Calculated properties

Calculations on PrMnO3 in Pnma with r2SCAN+U yield a mean Bader basin volume (Pr) of 16.4 Å³, a mean Bader basin volume (Mn) of 7.7 Å³ and a mean Bader basin volume (O) of 12.3 Å³.
With r2SCAN meta-GGA, we obtain for barium palladium uranium oxide (BaPdUO₆) in P3̄1c a mean Bader basin volume (Ba) of 26.3 Å³, a mean Bader basin volume (Pd) of 11.2 Å³, a mean Bader basin volume (U) of 14.5 Å³ and a mean Bader basin volume (O) of 15.8 Å³.
With r2SCAN meta-GGA, we obtain for ordered Hf₀.₅Zr₀.₅Si in Amm2 a mean Bader basin volume (Hf) of 15.0 Å³, a mean Bader basin volume (Zr) of 14.7 Å³ and a mean Bader basin volume (Si) of 19.6 Å³.
Calculations on FHoMoO₄ in P2₁/c with r2SCAN meta-GGA yield a mean Bader basin volume (Ho) of 12.4 Å³, a mean Bader basin volume (Mo) of 10.2 Å³, a mean Bader basin volume (O) of 14.9 Å³ and a mean Bader basin volume (F) of 13.8 Å³.
With r2SCAN+U, we obtain for manganese scandium tantalum oxide (Mn₂ScTaO₆) in P2₁/c a mean Bader basin volume (Mn) of 10.3 Å³, a mean Bader basin volume (Sc) of 8.2 Å³, a mean Bader basin volume (Ta) of 8.8 Å³ and a mean Bader basin volume (O) of 12.6 Å³.
Calculations on D019 trititanium aluminide with r2SCAN meta-GGA yield a mean Bader basin volume (Ti) of 14.7 Å³ and a mean Bader basin volume (Al) of 22.0 Å³.
With r2SCAN+rVV10, we obtain for C₂₀H₁₄I₂N₄O₂ in P1̄ a mean Bader basin volume (C) of 11.1 Å³, a mean Bader basin volume (H) of 6.0 Å³, a mean Bader basin volume (O) of 18.2 Å³, a mean Bader basin volume (N) of 14.7 Å³ and a mean Bader basin volume (I) of 40.1 Å³.
Calculations on lanthanum tantalum platinum silicide (La₂TaPt₃Si₄) in P4̄m2 with r2SCAN meta-GGA yield a mean Bader basin volume (La) of 20.3 Å³, a mean Bader basin volume (Ta) of 16.7 Å³, a mean Bader basin volume (Pt) of 24.2 Å³ and a mean Bader basin volume (Si) of 14.4 Å³.
With r2SCAN meta-GGA, we obtain for O3-potassium chromium disulfide a mean Bader basin volume (K) of 19.6 Å³, a mean Bader basin volume (Cr) of 10.1 Å³ and a mean Bader basin volume (S) of 26.0 Å³.
With r2SCAN+rVV10, we obtain for ClIO in P2₁/c a mean Bader basin volume (I) of 26.9 Å³, a mean Bader basin volume (Cl) of 29.7 Å³ and a mean Bader basin volume (O) of 15.4 Å³.
Calculations on ordered Cd₀.₅Zn₀.₅Te₀.₅Se₀.₅ in P3m1 with r2SCAN+rVV10 yield a mean Bader basin volume (Cd) of 22.6 Å³, a mean Bader basin volume (Zn) of 16.5 Å³, a mean Bader basin volume (Te) of 39.1 Å³ and a mean Bader basin volume (Se) of 34.7 Å³.
Calculations on the Ca-Mg-Sn compound CaMg₁₄Sn in Amm2 with r2SCAN meta-GGA yield a mean Bader basin volume (Ca) of 15.4 Å³, a mean Bader basin volume (Mg) of 21.5 Å³ and a mean Bader basin volume (Sn) of 51.5 Å³.
With r2SCAN meta-GGA, we obtain for the Ta-Ni-Ir-Ga compound TaNiIrGa in I4̄m2 a mean Bader basin volume (Ta) of 12.8 Å³, a mean Bader basin volume (Ni) of 12.0 Å³, a mean Bader basin volume (Ir) of 20.0 Å³ and a mean Bader basin volume (Ga) of 12.1 Å³.
Calculations on titanium indium hydride (Ti₃InH) in Pm3̄m with r2SCAN meta-GGA yield a mean Bader basin volume (Ti) of 13.2 Å³, a mean Bader basin volume (In) of 26.9 Å³ and a mean Bader basin volume (H) of 6.1 Å³.
With r2SCAN+U, we obtain for Cl₂FMnRb in P4/mmm a mean Bader basin volume (Rb) of 25.7 Å³, a mean Bader basin volume (Mn) of 11.1 Å³, a mean Bader basin volume (Cl) of 29.4 Å³ and a mean Bader basin volume (F) of 16.4 Å³.
Calculations on Tb3WB7 in Cmcm with r2SCAN meta-GGA yield a mean Bader basin volume (Tb) of 15.2 Å³, a mean Bader basin volume (W) of 13.8 Å³ and a mean Bader basin volume (B) of 10.5 Å³.